DFT results

CaMgNi3O8 (Cm) was studied in HSE06, where its atomic volume equals 10.3 Å³ per atom. Within r²SCAN, SrPbO2 (P4/mmm) is found to have an atomic volume of 17.4 Å³ per atom.